When a Li3NbO4 (110)/InGaAs2 (100) [zincblende (110)] stack is calculated with r2SCAN+rVV10, the work of separation is 0.524 J/m², the minimum distance across the interface d_min is 2.01 Å and the dipole-induced potential shift at the interface is -1.26 eV.
When orthorhombic BaTiO3 (100) on top of PdSe2 (001) is calculated with r2SCAN+rVV10 with HSE06 band edges, the VBO (BaTiO3 relative to PdSe2) is -1.95 eV.
We ran r2SCAN+rVV10 with HSE06 band edges on Pnma LaYO3(100) on P42/mnm GeO2(100) and found that its VBO (LaYO3 relative to GeO2) is 0.228 eV and its CBO (LaYO3 relative to GeO2) is 2.83 eV.
We ran r2SCAN+rVV10 on a Cu (100)/CdSnP2 (100) stack (remark: this method failed a lab check: work of separation) and found that its work of separation is 1.95 J/m².
When a La contact on AlAs (110) is calculated with r²SCAN, the interfacial energy γ is -2.24 J/m².
When a Cr contact on Si (111) is calculated with r²SCAN, the interfacial energy γ is 0.816 J/m².
When an YPd3 (111)/RbLuO2 (0001) stack is calculated with r2SCAN+rVV10 (remark: this method failed a lab check: work of separation), the work of separation is 0.522 J/m².
We ran r²SCAN on a Na contact on SiGe (001) and found that its interfacial energy γ is -0.0790 J/m².